{"formula": "orthorhombic VTi2WS8", "sg": "Cmm2", "xc": "GGA-PBEsol", "density of states within about 0.4 eV of the Fermi level [states/eV per atom]": 0.590}
{"formula": "GaB2N2Sb", "sg": "Cm", "xc": "PET-OMAD-S (machine-learned potential)", "shear modulus (Hill average) [GPa]": 38.56, "Young's modulus (Hill average) [GPa]": 94.78, "Poisson's ratio (Hill average)": 0.229, "longitudinal speed of sound in a polycrystal [km/s]": 4.987, "transverse speed of sound in a polycrystal [km/s]": 2.957, "elastic Debye temperature [K]": 394.2}